DFT results

* full-Heusler FeCo₂Si, (110) surface, 7.8 Å thick: GGA-PBE magnetic moment per atom 1.2 μB per atom
* Bh CoPt (P-6m2): GGA-PBE magnetic moment per atom 1.1 μB per atom [observed: CoPt (L1_0, P4/mmm): saturation moment per atom 0.95 μB (sample only partially ordered, neutron diffraction)]